Task: estimate the DFT (LDA) result for AgKO2 [Cmcm].
Answer: energy of formation -0.95 eV per atom

Task: estimate the DFT (LDA) result for AlIn4Sb5 [I-4] (remark: doubtful: it includes the strain energy of another functional's geometry).
Answer: energy of formation -0.11 eV per atom

Q: What does WC give for MgAu2Se4 [I41/a]?
A: The energy of formation is -0.31 eV per atom.

Q: What does DFT-PBEsol give for GaAl4As5 [R3m]?
A: The energy of formation is -0.41 eV per atom.

Task: estimate the DFT-r2SCAN result for SnZnNa2Cl6 [R3].
Answer: energy of formation -1.54 eV per atom

Q: What does DFT-r2SCAN give for AgFeO4 [I-4]?
A: The energy of formation is -0.55 eV per atom.

Task: estimate the DFT-HSE06 result for GaAl2Zn9 [P-1].
Answer: energy of formation 0.04 eV per atom

Q: What does RPA@r2SCAN give for TiScN2 [R-3m]?
A: The energy of formation is -1.91 eV per atom.

Task: estimate the PET-OMat-S+D3(BJ) (machine-learned potential) result for SnCu2Cl6 [R-3].
Answer: energy of formation -0.95 eV per atom

Task: estimate the DFT-PBEsol result for CuTi3 [Fm-3m].
Answer: energy of formation 0.09 eV per atom

Q: What does OFR2 give for SnNi4Y [Cmmm]?
A: The energy of formation is -0.40 eV per atom.

Q: What does DFT-r2SCAN give for NbHf2VC4 [Cmmm]?
A: The energy of formation is -0.80 eV per atom.